Calculated properties

amorphous SiO2 with 4.1 OH groups/nm², O atom (in a molecule with no bond to the surface; bonded to C; accepting 2 H bonds from O) of intact adsorbed acetylacetone (enol), coverage 0.69 per nm²; HSE06 ΔSCF on r²SCAN+rVV10 geometries (remark: its lab check passed, but had no case like this; one small patch, and a learned potential made the glass; the surface is metastable, as it has a lower form); BE(O 1s) relative to E_vac of the surface prior to adsorption (single-line experimental calibration): 537.58 eV; binding energy offset of the oxygen 1s photoemission peak from the substrate's own peak: -0.59 eV